Simulation summary

beta-zinc molybdate was studied in HSE06, on the structure from r2SCAN, of the electrons alone, at long wavelengths, where its Δn (HSE06) equals 0.199 and its n (HSE06) equals 2.222. Within HSE06, on the structure from r2SCAN, of the electrons alone, at long wavelengths, orthorhombic gadolinium chromite is found to have a Δn (HSE06) of 0.027 and a n (HSE06) of 2.181. Within HSE06, on the structure from r2SCAN, of the electrons alone, at long wavelengths, GeSiO4 [#82] is found to have a Δn (HSE06) of 0.007 and a n (HSE06) of 1.521. Within HSE06, on the structure from r2SCAN, of the electrons alone, at long wavelengths, LaMgGaO4 [#62] is found to have a Δn (HSE06) of 0.024 and a n (HSE06) of 1.828.